We ran PBE0-D3(BJ)//ωB97X-D3(BJ) on gaseous Mo(NtBu) (name: (tert-butylimido)molybdenum) (remark: the singlet is spin-contaminated, so the true gap is probably about twice this; a ground state's spin is unsure) and found that its ΔE_elec(singlet − triplet) is 0.31 eV.
We ran rev-vdW-DF2 on CH₃_Se defect in free-standing single-layer 2H-WSe₂ and found that its charge state with the lowest formation energy at midgap EF is 1 e.
We ran PBEsol ΔSCF on r²SCAN+rVV10 geometries on a C atom (bonded to 3 H and C; C-C 1.48 Å) of intact adsorbed acetone on amorphous Al₂O₃ surface with OH at an areal density of 7.2 nm⁻² (adsorption density 0.90 nm⁻²) (remark: one small patch, and a learned potential made the glass; the surface is metastable, as it has a lower form) and found that its EB(C 1s) (adsorbate-free surface E_vac = 0, calibrated to one experimental line) is 290.62 eV.
When an O atom (bonded to 3 In; 2.92 Å from the defect) at interstitial H (charge +1; as a hydroxyl; nearest metals Ga at 2.4 Å, In at 2.6 Å, In at 2.6 Å, In at 2.9 Å and Ga at 3.2 Å) in amorphous In-Ga-Zn-O (In:Ga:Zn = 4:1:1) is calculated with LAK on r²SCAN geometries (remark: such values missed their lab check; a learned potential made the glass), the NQCC C_Q for ¹⁷O is 5.63 MHz.
When a C atom (bonded to 3 H and C; the higher in binding energy of 2 such) of gaseous 2,4-dimethyl-1,3-pentadiene (Hdmpd) (isolated gas-phase molecule) is calculated with HSE06 ΔSCF on r²SCAN+rVV10 geometries, the vacuum-referenced C 1s core-level binding energy calibrated against one experimental peak is 290.50 eV and the C 1s core-level shift with respect to C bound to 4 H atoms in gaseous CH₄ is -0.34 eV.
When an isolated system of one neutral yttrium atom and one neutral indium atom (CM-frame energies, classical scattering off the repulsive wall of the lowest electronic state found) is calculated with scalar-relativistic MP2 (remark: not checked against measurements; less sure, as one determinant describes the pair poorly), the σm at 100 eV is 5.25 Å², the σm at 300 eV is 3.25 Å², the σm at 1000 eV is 1.83 Å² and the σm at 3000 eV is 0.969 Å².
When MoO2Br adsorbed on Si-terminated tetragonal MoSi2(112) is calculated with RPBE//rev-vdW-DF2 (remark: the same calculation in rev-vdW-DF2 missed its lab check; the surface itself rearranges), the Ead (negative = bound) is -3.61 eV and the E_form using solid Mo and HBr, H₂O and H₂ gases as references is -2.38 eV.
When Tc on C's site in C (Fd-3m) (in its lowest form at each charge) is calculated with DFT-r2SCAN, the (+1/0) defect level above the top of the valence band is 0.82 eV, the rate of change with pressure of ET − EV for the (+1/0) level is -1 meV/GPa and the d[EC − ε(+1/0)]/dP is 6 meV/GPa.
We ran ωB97M-V/SMD//B3LYP-D4 on the first intermediate in the aqueous cleavage of the Si-O bond of Si(OH)3-OSiH3 (a cluster model of SiO2) by HF with H3O⁺ (3 further explicit waters, etchant at 1 mol/L, its parts already together, associative path; at this point: adduct) and found that its Si-O WBO (bond to leaving group) is 0.52, its central Si atomic charge (IAO) is 1.92 e, its IAO-derived partial atomic charge on the O being displaced is -0.99 e and its Wiberg bond index of the newly formed Si–F bond is 0.49.
When the CH₃CH(CH₃)CHC(CH₃)CH₃ adsorbate on Ru(101̄5) is calculated with r²SCAN+rVV10//rev-vdW-DF2 (remark: the same calculation in rev-vdW-DF2 missed its lab check on binding energies), the adsorption Gibbs free energy ΔG_ads(T, p) at T = 200 °C and p = 10 Pa, harmonic approximation is -0.99 eV, the adsorption Gibbs free energy ΔG_ads(T, p) at T = 300 °C and p = 10 Pa, harmonic approximation is -0.69 eV and the adsorption Gibbs free energy ΔG_ads(T, p) at T = 400 °C and p = 10 Pa, harmonic approximation is -0.39 eV.
We ran DFT-r2SCAN on an O atom (neighbours Zn at 1.95 Å (which has 4 O), Zn at 1.97 Å (4 O), In at 2.19 Å (6 O), In at 2.30 Å (6 O); 2.44 Å from the defect) at interstitial H (charge 0; as H on metal; nearest metals Zn at 1.7 Å, In at 2.4 Å, Zn at 2.8 Å, In at 2.9 Å and Zn at 3.1 Å) in amorphous ternary oxide containing indium and zinc in a mole ratio of 1 to 2 (remark: a learned potential made the glass; the structure isn't a minimum in HSE06; this form is never the stable one in HSE06) and found that its s-orbital spin population in the atom's PAW sphere is 0.005 electrons and its p-orbital spin population in the atom's PAW sphere is 0.149 electrons.
We ran r²SCAN+rVV10 on HfO₂ with the tetragonal P42/nmc structure (on a (111) polar-phase template at -1% epitaxial strain, each phase in its own minimum-energy orientation) (remark: this method missed its lab check) and found that its energy above the polar Pca2_1 film is 77.4 meV per formula unit.
When monoclinic Hf₀.₅Zr₀.₅O₂ (P21/c) alloyed with Ge at 6.25% of the metal sites (coherent with the (001) plane of the polar phase at -2% biaxial strain, in its own most stable orientation, one SQS supercell (Hf₁₅Zr₁₅Ge₂O₆₄)) is calculated with DFT (LDA) (remark: not checked against measurements), the energy above the polar Pca2_1 film is -39.6 meV per formula unit.
When a vacancy of Si in 4H-SiC (P63mc) (in its lowest form at each charge) is calculated with DFT-HSE06 (remark: not checked against measurements), the relaxation volume for q = -1, EF at the VBM is 2.4 Å3, the relaxation volume of the defect with charge -1, electron chemical potential at the CBM is 2.1 Å3, the gradient of formation energy against tensile biaxial strain, (001) plane, charge -1, p-type limit (EF at VBM) is -34 meV/% and the dE_f/dε (uniaxial stress ∥ [100], tensile ε > 0, q = -1, EF = E_VBM) is -13 meV/%.
We ran r²SCAN+rVV10 on a free-standing (112̄0)-cut membrane of corundum-structured Ga₂O₃ (R3̄c) comprising 6 cationic layers (indexing cell 5.0 Å × 5.0 Å × 13.4 Å, H₂O uptake of 4 per 39 Å² per side) (remark: not checked against measurements) and found that its energy relative to the bulk β (C2/m) phase and free H2O at 0 K is -103.3 meV per cation and its energy of the crystal that it was cut from relative to the bulk β (C2/m) phase is -1.3 meV per cation.
When an O atom (bonded to H and C) of intact adsorbed HCOOH on dried non-crystalline SiO₂ with strained, surface-exposed Si and free OH at an areal density of 1.4 nm⁻² (adsorption density 0.69 nm⁻²) is calculated with PBEsol ΔSCF on r²SCAN+rVV10 geometries (remark: not checked against measurements; one small patch, and a learned potential made the glass; the surface is metastable, as it has a lower form; at best metastable, as a reacted form is lower; less sure, as electrons probably drifted into a level that the hole pulls down), the O 1s BE shift (ref. O bound to H and C in HCOOH gas) is 1.71 eV.
We ran PBEsol + Boltzmann transport with a constant mean free path on Pd₅CdSe (P4/mmm, #123) (r2SCAN-optimized geometry) (remark: the same calculation in r2SCAN missed its lab check; a component's sign depends on the scattering that is assumed) and found that its ordinary low-field Hall coefficient RH for B ∥ a at 295 K (negative for electrons) is 3.88 ×10⁻¹⁰ m³/C, its ordinary Hall coefficient R0 in the low-field limit (T = 295 K, H ∥ c, negative for electrons) is -3.84 ×10⁻¹⁰ m³/C and its low-field ordinary Hall constant at 295 K, averaged over field directions (positive if hole-like) is 1.31 ×10⁻¹⁰ m³/C.
We ran DFT-HSE06 on a Fe_In center in ordered In₀.₇₅Al₀.₂₅As (P4̄3m, #215) (chemically ordered alloy) (remark: spin-orbit coupling matters here, and is left out; less sure for a partly filled d or f shell; this method missed its lab check) and found that its acceptor ionization energy (0/-1) is 0.42 eV and its (0/-1) defect level below the bottom of the conduction band is 0.62 eV.
We ran PBE0-D3(BJ) on the gas-phase reaction Si(NEtMe)4 + NH3 → Si(NH2)(NEtMe)3 + HNEtMe and found that its modulus of the imaginary harmonic frequency of the transition structure is 1042 1/cm, its length of the N-H bond being cleaved at the first-order saddle point is 1.356 Å, its length of the Si-N bond being cleaved at the first-order saddle point is 1.945 Å, its dTS(N-H), forming bond is 1.202 Å and its dTS(Si-N), forming bond is 2.042 Å.
We ran DFT-r2SCAN on the [001] symmetric tilt GB Σ13(510) of bcc-Nb (remark: not checked against measurements) and found that its Griffith work of fracture to the crystal's plain, relaxed surfaces is 3.82 J/m^2 and its perfect-crystal cleavage energy for the planes of the boundary is 4.93 J/m^2.
We ran DFT-PBEsol on randomly located boron interstitial defects (B_i) in iridium (Ir) (Fm3̄m, #225) (defect-to-lattice-site ratio 2.9:100) and found that its typical dNN(B–B) is 4.97 Å, its typical nearest-neighbor distance from B to Ir is 2.05 Å and its typical dNN(Ir–Ir) is 2.65 Å.
We ran DFT-r2SCAN on an O atom (bonded to 2 In and 2 Zn at 1.87 to 2.49 Å) in amorphous In-Ga-Zn oxide (In:Ga:Zn = 5:1:3) (defect-free, quenched sample 2) (remark: such values missed their lab check; a learned potential made the glass) and found that its NQCC C_Q for ¹⁷O is -2.23 MHz and its EFG asymmetry parameter η is 0.28.
When butanal adsorbed on bare Mo(110) (1.12 nm² cell, gas at 10 Pa) is calculated with transition-state theory on rev-vdW-DF2//r²SCAN+rVV10 (remark: this method missed its lab check on desorption), the lg θeq for molecular adsorption at 250 °C, with no reactions considered is 0.0.
We ran DFT-PBEsol on Hf₀.₅Zr₀.₅O₂:Sc (Pca2₁, 6.25% cation-site substitution, 1.56% of O sites vacant for charge balance) (coherent with the (111) plane of the polar phase at 0% biaxial strain, in its own most stable orientation, one SQS supercell (Hf₁₅Zr₁₅Sc₂O₆₃)) (remark: not checked against measurements) and found that its theoretical E_gap (counting any defect levels) is 3.50 eV.